| Crystal | Space group | Case | Theory | Remark | Result | experiment |
|---|---|---|---|---|---|---|
| Ni₃Sb | Pm3̄m, cubic | - | r2SCAN | - | ΔHf -0.09 eV per atom | Ni3Sb (δ, Pmmn): formation enthalpy = -75.3 kJ/mol |
| Ra₃LaB₃O₉ | R3̄, rhombohedral | - | r2SCAN | - | atomic volume 15.9 Å³ per atom | - |
| TlPbCuSiO4 | P21/c | temperature: 300 | Boltzmann equation in PET-MAD, on a structure that the potential relaxed and DFT didn't | - | κ-weighted median phonon MFP (MLIP, BTE, 300 K) 5.4 nm; lattice thermal conductivity along the a axis at 300 K from the Boltzmann transport equation with a machine learning interatomic potential 0.59 W/(m K); MLIP-BTE κl ∥ b at 300 K 0.53 W/(m K); phonon thermal conductivity along the c axis at 300 K from the BTE with an ML potential 0.40 W/(m K) | - |
| Al₄BeS₇ | C2/m, monoclinic | - | Boltzmann equation in the hybrid HSE06 | - | HSE06 BTE fraction of phonon thermal conductivity arising from intermode tunneling at 300 K 18.94 %; ratio of κL along the most conductive direction to that along the least conductive at 300 K (Boltzmann transport, HSE06) 2.11; HSE06 Boltzmann-transport lattice thermal conductivity κl along the poorest-conducting direction at 300 K 2.23 W/(m K); phonon ⟨Γ/ω⟩ at 300 K (HSE06, BTE) 3.49 %; average lattice thermal conductivity at 300 K (HSE06) 3.3 W/(m K) | - |
| Pd₂Mg₃La | P6/mmm, hexagonal | - | r2SCAN | - | ω_max(Γ) without LO-TO splitting 384 cm⁻¹; frequency of the lowest-lying optical mode 68 cm⁻¹; vibrational frequency of lanthanum moving in phase with its own copies 79 cm⁻¹ | - |
| Ga₄LiGeO₈ | R3m, rhombohedral | - | r2SCAN | - | net spin moment 0.00 Bohr magnetons per atom | - |
| Ni₂CaNaH₆ | Fm3̄m, cubic | - | PBEsol | - | ρel-ph (T = 300 K, lowest-resistivity direction) 2.05 μΩ cm; resistivity anisotropy ρ_max/ρ_min 1.00; phonon contribution to the electrical resistivity at 77 K (Ziman formula) 0.10 μΩ cm; phonon-limited TCR at 300 K 0.842 % per K; Drude scattering time τ at 300 K 82.4 fs; Drude plasma frequency ωp from PBEsol 5.39 eV | - |
| famatinite Ga₃InAs₄(110) surface | - | - | r2SCAN+rVV10 | - | specific surface energy 0.80 J/m² | - |
| AlInMgS₄ | Imma, orthorhombic | - | r2SCAN | - | bulk modulus K 83 GPa | - |
| WO3 | Pc | - | HSE06 | - | ΔHf -2.11 eV per atom | WO3 (P21/c): formation enthalpy = -195.2 kcal/mol, or -2.116 eV/atom |
| MgP₂ | Pna2₁, orthorhombic | - | r2SCAN+rVV10 | - | ΔHf -0.46 eV per atom | - |
| YZrPd6 | P4/mmm | - | phonons alone in r2SCAN, at 300 K | - | electron MFP at 300 K (r²SCAN, incl. SOC correction if any) 41.1 nm; intrinsic (phonon-limited) resistivity ρe-ph at T = 300 K (r²SCAN plus SOC correction, if any) 6.19 μΩ cm | - |
| (C₂H₆)(CH₄)(HCl)₂(PCl₂F) | P1, triclinic | (100) surface plane | r2SCAN+rVV10 | - | specific surface energy 0.08 J/m² | - |
| La2Pd3Si5 | Ibam | - | r2SCAN | - | net spin moment 0.00 Bohr magnetons per atom | - |
| BeZnSe₂ | I4̄2d, tetragonal | temperature: 300 | r2SCAN+rVV10 | - | largest eigenvalue of κ_lat (r2SCAN, phonon BTE, T = 300 K) 18.71 W/(m K); mean κ_lat at 300 K with no phonon–isotope scattering (r2SCAN phonon BTE) 19.92 W/(m K); four-phonon contribution to the total scattering rate of heat-carrying phonons at 300 K (BTE, r2SCAN) 9.0 %; Λ at κ_cum/κL = 0.5 (r2SCAN phonon BTE, 300 K) 178.3 nm; phononic thermal conductivity κph parallel to the crystallographic a axis at 300 K from the BTE at the r2SCAN level 18.71 W/(m K); r2SCAN lattice thermal conductivity κL in the b direction at 300 K from the phonon Boltzmann equation 18.71 W/(m K) | - |
| Sn₃S₄(100) surface | C2/m, monoclinic | - | r2SCAN+rVV10 | perhaps lowered by a distortion | specific surface energy 0.26 J/m² | - |
| WLa₂O₆ | Pmn2₁, orthorhombic | - | r2SCAN | - | net spin moment 0.00 Bohr magnetons per atom | - |
| Rb5O | P4/mbm | - | PBEsol | - | resistivity of a square wire of width 8 nm at 300 K 30.6 μΩ cm | - |
| Rb2Si4O9 | P-1 | - | r2SCAN | - | net spin moment 0.00 Bohr magnetons per atom | - |
| RuHoAsO | P4/nmm, tetragonal | - | r2SCAN | - | atomic volume 16.1 Å³ per atom | - |
| MgTm₅CaS₈(130) surface | Cmc2₁, orthorhombic | - | r2SCAN | - | work function φ 2.44 eV | - |
| BeCaSiO₄ | Cc, monoclinic | - | HSE06 | - | computed band gap Eg 6.74 eV | - |
| GaCsTe₂ | I4/mcm, tetragonal | - | r2SCAN+rVV10 | - | ΔHf -0.86 eV per atom | - |
| Sn₂O | R3̄m, rhombohedral | - | r2SCAN | - | shear modulus 16 GPa; tensile modulus 42 GPa | - |